DFT results

Task: estimate the r²SCAN result for Ti5WRu4 (No. 123) (on the lattice of V5WRu4).
Answer: density of states within about 0.2 eV of the Fermi energy 0.449 states/eV per atom, isotropic shear modulus μ (Hill approximation) 130.0 GPa, VRH-averaged elastic modulus E 341.8 GPa, elastic constant C11 511.3 GPa, elastic constant C12 218.8 GPa and elastic constant C13 194.9 GPa

Q: What does GGA-PBEsol give for Fe5GaPb2 (No. 139)?
A: The density of states within about 0.2 eV of the Fermi energy is 0.978 states/eV per atom, the near-E_F spin polarization is -51.35 %, the largest local spin magnetic moment μ_spin is 2.504 Bohr magnetons, the orbital contribution to the magnetic moment of the most magnetic element is 0.083 Bohr magnetons, the isotropic shear modulus μ (Hill approximation) is 45.19 GPa and the VRH-averaged elastic modulus E is 120.5 GPa.

Q: What does optB88-vdW give for MoPdTe4 (No. 8)?
A: The density of states within about 0.2 eV of the Fermi energy is 0.522 states/eV per atom.

Q: What does GGA-PBEsol give for Cu3AsS4 (No. 215) (-1% biaxial strain in the (111) plane)?
A: The density of states within about 0.2 eV of the Fermi energy is 0.298 states/eV per atom, the strain energy per atom is 1.656 meV/atom and the ⟨σ_∥⟩ (tension positive) is -1.435 GPa.

Q: What does WC give for Zr2VSb (No. 123)?
A: The density of states within about 0.2 eV of the Fermi energy is 0.792 states/eV per atom and the mean magnitude of the group velocity on the Fermi surface is 3.016 10⁵ m/s.

Task: estimate the r²SCAN result for SrAgAl3Ga3 (No. 99) (-0.5% biaxial strain in the (100) plane) (remark: doubtful).
Answer: density of states within about 0.2 eV of the Fermi energy 0.224 states/eV per atom

Task: estimate the r²SCAN result for V3Mo2 (No. 166) (+1.5% uniaxial strain along [11-20]).
Answer: density of states within about 0.2 eV of the Fermi energy 0.887 states/eV per atom, strain energy per atom 1.691 meV/atom and uniaxial stress σ (positive in tension) 2.046 GPa

Task: estimate the LDA (VWN) result for SrCd5P4 (No. 164).
Answer: density of states within about 0.2 eV of the Fermi energy 0.129 states/eV per atom

Task: estimate the HSE result for AgCu3S2 (No. 166) (on the lattice of NaCu3S2).
Answer: density of states within about 0.2 eV of the Fermi energy 0.031 states/eV per atom

Task: estimate the vdW-DF2 result for RhPd4Zn5 (No. 123).
Answer: density of states within about 0.2 eV of the Fermi energy 0.311 states/eV per atom

Q: What does AM05 give for Pt3AuZn4 (No. 123)?
A: The density of states within about 0.2 eV of the Fermi energy is 0.236 states/eV per atom.

Q: What does r²SCAN give for TiZnSn (P63/mmc)?
A: The density of states within about 0.2 eV of the Fermi energy is 0.629 states/eV per atom, the near-E_F spin polarization is 38.84 % and the largest local spin magnetic moment μ_spin is 0.930 Bohr magnetons.

Task: estimate the WC result for Hf4N3 (No. 166) (+3% biaxial strain in the (0001) plane).
Answer: density of states within about 0.2 eV of the Fermi energy 0.362 states/eV per atom

Task: estimate the DFT-LDA result for NiPd2Fe (No. 123).
Answer: density of states within about 0.2 eV of the Fermi energy 0.885 states/eV per atom, near-E_F spin polarization -64.65 %, largest local spin magnetic moment μ_spin 3.009 Bohr magnetons, magnetocrystalline anisotropy per atom (positive favours an easy axis over an easy plane) -0.052 meV/atom, K_u -0.646 MJ/m³ and orbital contribution to the magnetic moment of the most magnetic element 0.097 Bohr magnetons

Task: estimate the mBEEF result for ScTa2Ga4 (No. 139) (-1.5% biaxial strain in the (001) plane).
Answer: density of states within about 0.2 eV of the Fermi energy 0.359 states/eV per atom

Task: estimate the r²SCAN+rVV10 result for HfNbMoS6 (No. 146) (remark: not the ground state).
Answer: density of states within about 0.2 eV of the Fermi energy 0.246 states/eV per atom, near-E_F spin polarization 23.40 % and largest local spin magnetic moment μ_spin 1.737 Bohr magnetons

Task: estimate the DFT-LDA result for MnFe3PtNi3 (No. 115).
Answer: density of states within about 0.2 eV of the Fermi energy 1.141 states/eV per atom, near-E_F spin polarization 18.00 % and largest local spin magnetic moment μ_spin 2.384 Bohr magnetons

Task: estimate the GGA-PBEsol result for OsSn2 (No. 140).
Answer: density of states within about 0.2 eV of the Fermi energy 0.786 states/eV per atom

Q: What does optB88-vdW give for TiRe2S4Se2 (No. 156)?
A: The density of states within about 0.2 eV of the Fermi energy is 0.598 states/eV per atom.

Q: What does r²SCAN+D3(BJ) give for W2ReS3Se3 (No. 8)?
A: The density of states within about 0.2 eV of the Fermi energy is 0.483 states/eV per atom.

Q: What does HSE give for Sc2CoAl4Ge2 (I4/mmm) (-3.6% biaxial strain in the (100) plane, other dimensions held)?
A: The density of states within about 0.2 eV of the Fermi energy is 0.193 states/eV per atom, the strain energy per atom is 39.99 meV/atom and the ⟨σ_∥⟩ (tension positive) is -11.63 GPa.

Q: What does mBEEF give for CaInZnSi2 (I-4m2)?
A: The density of states within about 0.2 eV of the Fermi energy is 0.268 states/eV per atom.

Q: What does r²SCAN give for Ni2CuPb (No. 225)?
A: The density of states within about 0.2 eV of the Fermi energy is 0.555 states/eV per atom and the mean magnitude of the group velocity on the Fermi surface is 6.060 10⁵ m/s.

Task: estimate the WC result for L12 PtNi3 (No. 221) (-1% biaxial strain in the (111) plane).
Answer: density of states within about 0.2 eV of the Fermi energy 1.603 states/eV per atom, mean magnitude of the group velocity on the Fermi surface 2.567 10⁵ m/s, near-E_F spin polarization -58.87 %, largest local spin magnetic moment μ_spin 0.691 Bohr magnetons, magnetocrystalline anisotropy per atom (positive favours an easy axis over an easy plane) -0.042 meV/atom and K_u -0.579 MJ/m³

Q: What does GGA-PBEsol give for Fe3Co (No. 65)?
A: The density of states within about 0.2 eV of the Fermi energy is 0.888 states/eV per atom, the mean magnitude of the group velocity on the Fermi surface is 3.200 10⁵ m/s, the near-E_F spin polarization is -5.15 %, the largest local spin magnetic moment μ_spin is 2.400 Bohr magnetons, the magnetocrystalline anisotropy per atom (positive favours an easy axis over an easy plane) is -0.054 meV/atom and the K_u is -0.796 MJ/m³.

Task: estimate the GGA-PBEsol result for IrCoZnGa (No. 216).
Answer: density of states within about 0.2 eV of the Fermi energy 0.424 states/eV per atom, mean magnitude of the group velocity on the Fermi surface 5.320 10⁵ m/s, isotropic shear modulus μ (Hill approximation) 85.36 GPa, VRH-averaged elastic modulus E 226.6 GPa, elastic constant C11 293.6 GPa and elastic constant C12 181.0 GPa

Q: What does GGA-PBEsol give for ZrNiSi (P63mc)?
A: The density of states within about 0.2 eV of the Fermi energy is 0.265 states/eV per atom.

Q: What does r²SCAN give for RuRh (P-3m1) (+3% uniaxial strain along [11-20], other dimensions held)?
A: The density of states within about 0.2 eV of the Fermi energy is 1.220 states/eV per atom, the strain energy per atom is 18.04 meV/atom and the uniaxial stress σ (positive in tension) is 13.82 GPa.

Q: What does DFT-LDA give for Co3IrNi2 (No. 10)?
A: The density of states within about 0.2 eV of the Fermi energy is 1.334 states/eV per atom, the near-E_F spin polarization is -46.97 % and the largest local spin magnetic moment μ_spin is 1.570 Bohr magnetons.

Task: estimate the GGA-PBEsol result for Mo3Co3Ru (No. 160) (at 8 GPa).
Answer: density of states within about 0.2 eV of the Fermi energy 1.211 states/eV per atom, near-E_F spin polarization -6.97 % and largest local spin magnetic moment μ_spin 0.784 Bohr magnetons

Task: estimate the BEEF-vdW result for Ca3Zn (No. 63).
Answer: density of states within about 0.2 eV of the Fermi energy 1.119 states/eV per atom

Task: estimate the r²SCAN+rVV10 result for MnTaSe3 (No. 11) (remark: doubtful: it relaxed to a cell whose proportions differ from the given one's by over 8%).
Answer: density of states within about 0.2 eV of the Fermi energy 0.489 states/eV per atom and largest local spin magnetic moment μ_spin 4.187 Bohr magnetons